First-principles data

MoN2W (Imm2, orthorhombic), (100) face, slab thickness = 4.3 Å by LDA → density of states N(E) averaged over approximately E_F ± 0.2 eV 0.657 states/eV per atom
CW, (11-20)-cut slab, around 9 angstroms thick, outermost carbon swapped out for phosphorus by optB88-vdW → density of states N(E) averaged over approximately E_F ± 0.2 eV 0.538 states/eV per atom
TiVC2 (P4/mmm), (110) surface, 12.6 Å film by LDA → density of states N(E) averaged over approximately E_F ± 0.2 eV 0.349 states/eV per atom
Hf2ZrSe5Te (Cm), sheet, 2 layers by LDA (remark: doubtful) → density of states N(E) averaged over approximately E_F ± 0.2 eV 0.110 states/eV per atom
Fe2SeTe (P-6m2), (11-20) surface, 4.0 Å film by LDA → density of states N(E) averaged over approximately E_F ± 0.2 eV 1.643 states/eV per atom, spin polarisation near the Fermi level -34.44 %, highest spin magnetic moment among all atomic sites 3.235 μB
CuAl2-type FeGe2, (101) face, slab thickness = 7.5 Å by PBE (remark: not the ground state) → density of states N(E) averaged over approximately E_F ± 0.2 eV 0.577 states/eV per atom, spin polarisation near the Fermi level -31.64 %, highest spin magnetic moment among all atomic sites 1.685 μB
anti-NiAs-type NNb, (10-10) face, slab thickness = 7.7 Å by PBEsol → density of states N(E) averaged over approximately E_F ± 0.2 eV 0.467 states/eV per atom
S4SnZr (C2/m, monoclinic), freestanding sheet, 2L by LDA → density of states N(E) averaged over approximately E_F ± 0.2 eV 0.127 states/eV per atom